Computed values

crystal & space group & functional & result \\
\hline
AgAs2CuNa4 & C2/m & DFT (r2SCAN) & C44 13.0 GPa; C55 35.1 GPa; C66 11.0 GPa; C15 0.8 GPa; C25 -1.3 GPa; C35 -3.2 GPa \\
AsTe$_3$ & No. 166 & r²SCAN+rVV10 & C11 75.8 GPa; C12 46.6 GPa; C13 61.3 GPa; C33 80.5 GPa; C44 22.3 GPa; C14 12.7 GPa \\
NaAgO & No. 139 & DFT (r2SCAN) & C11 86.5 GPa; C12 53.6 GPa; C13 24.1 GPa; C33 83.6 GPa; C44 12.8 GPa; C66 35.3 GPa \\
NbRh$_5$Zn$_4$ & No. 123 & DFT (r2SCAN) & C11 204 GPa; C12 167 GPa; C13 183 GPa; C33 262 GPa; C44 88.4 GPa; C66 113 GPa \\
La2PtAu2 & C2/m & DFT (r2SCAN) & C44 30.0 GPa; C55 31.5 GPa; C66 22.6 GPa; C15 15.4 GPa; C25 9.8 GPa; C35 10.0 GPa \\
La$_3$Ga$_4$Ge$_2$ & No. 12 & DFT (r2SCAN) & C44 50.2 GPa; C55 42.9 GPa; C66 77.1 GPa; C15 -13.2 GPa; C25 -0.4 GPa; C35 -18.5 GPa \\
WMnCo & No. 74 & DFT (r2SCAN) & C44 184 GPa; C55 180 GPa; C66 141 GPa \\
FeSeS & No. 14 & DFT (r2SCAN) & C46 -18.3 GPa \\
Cs$_2$PdBi$_2$ & No. 63 & r²SCAN+rVV10 & C44 8.1 GPa; C55 7.2 GPa; C66 11.1 GPa \\
La$_2$Y$_3$Pt$_2$ & No. 12 & DFT (r2SCAN) & C44 24.1 GPa; C55 22.7 GPa; C66 25.4 GPa; C15 0.1 GPa; C25 -1.8 GPa; C35 -2.9 GPa \\
C4MnSc3 & Immm & DFT (r2SCAN) & C44 132 GPa; C55 122 GPa; C66 131 GPa \\
Ti$_4$Ag$_3$ & No. 139 & DFT (r2SCAN) & C11 202 GPa; C12 45.8 GPa; C13 101 GPa; C33 147 GPa; C44 66.8 GPa; C66 24.1 GPa \\
Sr$_6$Sn$_2$NF & No. 225 & r²SCAN+rVV10 & C11 88.5 GPa; C12 19.7 GPa; C44 35.8 GPa \\
C$_{18}$H$_{18}$N$_8$Pd & No. 2 & r²SCAN+rVV10 & C45 -7.9 GPa; C46 -1.4 GPa; C56 2.1 GPa \\
Pd$_5$CuSb & No. 123 & DFT (r2SCAN) & C11 196 GPa; C12 114 GPa; C13 146 GPa; C33 188 GPa; C44 73.3 GPa; C66 54.0 GPa \\
TiV(PO$_4$)$_2$ & No. 1 & r²SCAN+U & C11 218 GPa; C12 90.7 GPa; C13 99.3 GPa; C22 236 GPa; C23 108 GPa; C33 236 GPa \\